Calculated properties

At the r²SCAN+rVV10 level, the reaction [C6H6N]* + LaCp3 → C5H5* + [C6H6N]La(C5H5)2 (LaCp3 = tris(cyclopentadienyl)lanthanum) at a full inhibitor layer of aniline (bound by aniline + OH* → C6H6N* + H2O; 4.2 per nm²) on OH-terminated amorphous HfO$_2$ (6.7 OH nm⁻²) (surface cell area 1.19 nm²) (remark: not checked against measurements; one patch of a glass that a learned potential made) shows a reaction energy with the products still adsorbed, referenced to the separated reactants of 0.43 eV and a ΔE$_r$ for non-interacting reactants going to non-interacting products of 1.89 eV.
At the transition-state theory on r²SCAN+rVV10 level, tricarbonyl(trimethylenemethane)ruthenium adsorbed on a full inhibitor layer of benzoic acid (bound by PhCOOH → C7H5O2* + ½ H2; 5.6 per nm²) on bare TiN(100) (1.78 nm² cell, gas at 10 Pa) (remark: not checked against measurements; with estimated vibrations) shows a log10 of the equilibrium site occupancy (fraction of sites) by the intact molecule at 250 °C, neglecting reactions of -10.3.
At the transition-state theory on r²SCAN+rVV10 level, the reaction [C4H10O3Si]H* + Hf(NMe2)4 → [C4H10O3Si]Hf(NMe2)3* + HNMe2 (Hf(NMe2)4 = tetrakis(dimethylamido)hafnium) at a full inhibitor layer of butyltrihydroxysilane (bound by Si(nBu)(OH)3 → SiC4H11O3* + ½ H2; 5.1 per nm²), less one molecule per cell, on clean (0001) surface of ruthenium (cell footprint 1.57 nm², gas pressure set to 10 Pa) (remark: not checked against measurements; the reference layer relaxed to a lower form; with estimated vibrations) shows an activation energy of the reaction from the adsorbed state, from the local Arrhenius slope at 250 °C of 0.88 eV, a log10 A (s⁻¹), reaction from the adsorbed state, 250 °C of 8.6, a log10(k/s⁻¹) from the adsorbed state at 250 °C of 0.1 and a log10 of the reaction probability at 250 °C of -14.0.
At the rev-vdW-DF2//r²SCAN+rVV10 level, the reaction HfCl4 → HfCl3* + Cl* at a full inhibitor layer of butylsilane (bound by SiH3(nBu) → SiC4H11* + ½ H2; 6.1 per nm²) on clean (111) surface of copper (surface cell area 1.48 nm²) (remark: not checked against measurements; a surface atom is drawn up, over an unknown barrier; from a constrained structure, not a true saddle) shows a ΔE$_{TS}$ (vs. separated reactants) of 4.58 eV, an activation barrier relative to the adsorbed state of 4.88 eV and a transition-state energy difference between the inhibited and uninhibited surfaces (inhibited − uninhibited, each at its best site) of 5.21 eV.
According to optB88-vdW//r²SCAN+rVV10, the reaction Hf(NMe2)4 → HfC6H18N3* + C2H6N* (Hf(NMe2)4 = tetrakis(dimethylamido)hafnium) at a full inhibitor layer of aniline (bound by aniline → C6H6N* + ½ H2; 3.9 per nm²) on O-precovered Mo(110) (θ = 0.5 ML, threefold hollows, 2×1 structure) (surface cell area 1.82 nm²) (remark: not checked against measurements; from a constrained structure, not a true saddle; the inhibitors move aside, over an unknown barrier) has a ΔE$_{TS}$ (vs. separated reactants) of 3.63 eV and an activation barrier relative to the adsorbed state of 4.60 eV.
At the r²SCAN+rVV10 level, H2O adsorbed on a full inhibitor layer of CF3COOH (bound by CF3COOH → C2OF3* + O* + ½ H2; 3.4 per nm²) on clean (110) surface of tungsten (surface cell area 1.48 nm²) shows a d$_{min}$(O_molecule–W_surface) of 2.32 Å, a d$_{min}$(H_molecule–O_surface) of 2.01 Å and a Bader charge of the adsorbate of 0.06 e.
According to optB88-vdW//r²SCAN+rVV10, the reaction O-H* + NiCp2 → O-Ni(C5H5)* + CpH (NiCp2 = bis(cyclopentadienyl)nickel) on amorphous SiO2 with 4.1 OH per nm² (1.45 nm² cell) (remark: r2SCAN+rVV10 missed its lab check on barriers; one patch of a glass that a learned potential made; the adsorbed and transition states count from slightly different forms of the surface; the reference surface relaxed to a lower form; the slab has a lower form) has an activation barrier relative to the adsorbed state of 1.04 eV.
At the transition-state theory on HSE06-D3(BJ)//r²SCAN+rVV10 level, the reaction MoOCl(μ-O)* + H2 → MoHO(μ-O)* + HCl on Si(100)-(2×1), with one H on each dimer atom, carrying the product of Si-H* + MoO2Cl2 → Si-MoO2Cl* + HCl (with one of its O inserted into a bond of the surface) (cell footprint 1.18 nm², gas pressure set to 10 Pa) (remark: not checked against measurements; a barrierless path may exist; a lower path may exist; a spin crossing wasn't calculated; a structure isn't fully relaxed; the precursor's own reaction is doubtful) shows a log10 of the reaction probability at 250 °C of -13.4.
According to transition-state theory on r²SCAN+rVV10, the reaction C6H15OSi* + H2 → C6H16OSi + H* at a full inhibitor layer of butyl(dimethylamino)dimethylsilane (bound by SiMe2(nBu)(NMe2) + H* → SiC6H15* + C2H7N; 2.7 per nm²) on OH-terminated amorphous Al$_2$O$_3$ (7.2 OH nm⁻²) (cell footprint 1.11 nm², gas pressure set to 10 Pa) (remark: this method missed its lab check on layers' densities and losses; one patch of a glass that a learned potential made; the slab has a lower form) has a log10 of the net rate per site in s⁻¹ at 150 °C, ignoring competing reactions of -19.7, a log10 of the net rate per site in s⁻¹ at 250 °C, ignoring competing reactions of -15.4, a log10 of the net rate per site in s⁻¹ at 350 °C, ignoring competing reactions of -12.5 and a log10 of the net rate per site in s⁻¹ at 450 °C, ignoring competing reactions of -10.5.
According to HSE06-D3(BJ)//r²SCAN+rVV10, the reaction C3H9Si* + H2 → C3H10Si + H* at a full inhibitor layer of (dimethylamino)trimethylsilane (bound by SiMe3(NMe2) + H* → SiC3H9* + C2H7N; 2.8 per nm²) on native cobalt oxide, modelled as wurtzite CoO(0001) with 5.7 bridging OH/nm² (surface cell area 1.40 nm²) (remark: r2SCAN+rVV10 missed its lab check on layers' densities and losses) has a ΔE$_{TS}$ (vs. separated reactants) of 1.40 eV, a largest barrier from a minimum on the path itself of 1.36 eV, a reaction energy with the products still adsorbed, referenced to the separated reactants of 0.94 eV, a ΔE$_r$ for non-interacting reactants going to non-interacting products of 1.77 eV and a desorption energy E$_{des}$ of the gas-phase product of 0.83 eV.